First-principles data

## cubic GeTe(110) with an orthorhombic CaZrO3(010) overlayer
r²SCAN+rVV10 with HSE06 band edges results
VBO (CaZrO3 − GeTe): -3.73 eV
CBO (CaZrO3 − GeTe): 1.62 eV